First-principles data

Compound; System; Method; d_min(Mo–Mo) [Å]; d_max(Mo–Mo) [Å]; Mo–N bond length to the adsorbate [Å]
bare Mo(110); "surface Mo atom (bonded to 10 Mo, and to N of the adsorbate; 0.2 Å above the adsorbate-free surface's top heavy atom; one of 2 alike) beside intact adsorbed Hf(NMe2)4, coverage 0.89 per nm²"; r²SCAN+rVV10; 2.72; 3.22; 2.32